With r²SCAN+rVV10, we obtain for a free-standing (100) film of 6 cation layers cut from monoclinic (P21/c) HfO2 (with 1 NH3 taken up on each face per 27 Å² cell) (remark: not checked against measurements; sensitive to the arrangement of H) a size of the vacuum-level shift from one face to the other of 0.00 eV and an ionization energy shift with respect to the bare film (referenced to the bulk band edge, average of both faces) of -2.09 eV.

Calculations on a t-ZrO2 (112) slab in vacuum (P42/nmc, 8 cation layers) (hkl in the 3.6 × 3.6 × 5.2 Å cell setting, 1 NH3/37 Å² adsorbed on each face) with r²SCAN on r²SCAN+rVV10 geometries (remark: not checked against measurements; it may have no barrier to the lower form; sensitive to the arrangement of H; only metastable) yield a size of the vacuum-level shift from one face to the other of 0.14 eV.